| formula | symmetry | case | theory | remark | result |
|---|---|---|---|---|---|
| Cu | Fm-3m | cleavage through a sheet of interstitial N in the (100) plane, 3.92 N per nm² or 1 per 4 primitive cells of the plane, neutral cell, cut between atomic planes 1.79 Å apart | RPBE on rescaled r2SCAN geometries | not checked against measurements | change in the relaxed work of separation per N atom (its segregation energy from the crystal to the new surface, negative if it embrittles) -1.43 eV; relative change in the relaxed work of separation (from the pure crystal's) -34.1 %; relaxed work of separation (both faces together) 1.639 J/m² |
| Si0.5Ge0.5(100)-(2×1), with one H on each dimer atom | - | etch step (*Si)2(*SiH)Ge(OH) + H2O(g) + H2O(g) → (*Si)2Ge(OH)2 + *SiH2 + H2O(g) (H2O breaking the Ge-Si dimer bond, with a second H2O as the proton's relay), at the Ge that starts bonded to O at 1.81, Si at 2.40, Si at 2.41 and Si at 2.46 Å, whose 2.46 Å bond breaks, 1.22 nm² cell | r2SCAN+rVV10 | one random arrangement of the alloy; the saddle may be that of another motion; so low a frequency is only rough | lower bound on the transition state's imaginary frequency 80 cm-1 |
| Br-covered Si(111) at 3.9 Br atoms/nm², starting from the clean (2×2) reconstruction with adatoms and rest atoms | - | periodic surface cell, 1.53 nm² in area | HSE06//r2SCAN+rVV10 | r2SCAN+rVV10 missed its lab check on level shifts | highest occupied level of the slab's upper half (relative to vacuum) -5.85 eV; lowest unoccupied level of the slab's upper half (relative to vacuum) -4.51 eV |
| diffusion of the pair of substitutional Al and a vacancy on Ta sites along the Σ7 (21-30) twin boundary in WC-type TaN | - | - | DFT (r2SCAN) | not checked against measurements; not relaxed in its magnetic state | segregation energy from the same defect in bulk TaN (negative if bound) -1.44 eV |